Task: estimate the PBE+U result for CsCoTe2O8 (C2/m, No. 12).
Answer: mean atomic volume 21.0 Å3/atom

Task: estimate the SevenNet-0 (machine-learned potential) result for Sr2HfNbO6 (P4/mmm).
Answer: mean atomic volume 14.0 Å3/atom

Q: What does PBE+D3(BJ) give for Sn3GeO8 (P2/m)?
A: The formation energy is -1.53 eV per atom.

Task: estimate the PBE+D3 result for Cs2BiSbO4 (P1, No. 1).
Answer: mean atomic volume 25.3 Å3/atom